When Si_Ga-V_Ga in GaN (charge 0, C1 symmetry, local vibrational mode: the 7th highest of 7, in a phonon gap) is calculated with r²SCAN (remark: the ground state's spin is unsure), the mode kinetic energy fraction on the defect Si is 0.43, the fraction of the mode's kinetic energy on an N atom 1.80 Å from the defect's Si (largest fraction among 3 such atoms) is 0.11, the fraction of the mode's kinetic energy on an N atom 1.80 Å from the defect's Si (2nd largest fraction among 3 such atoms) is 0.08, the fraction of the mode's kinetic energy on an N atom 1.80 Å from the defect's Si (3rd largest fraction among 3 such atoms) is 0.04, the fractional contribution to the mode kinetic energy from a Ga atom in the neighbourhood of the defect is 0.03 and the fractional contribution to the mode kinetic energy from a N atom in the neighbourhood of the defect is 0.03.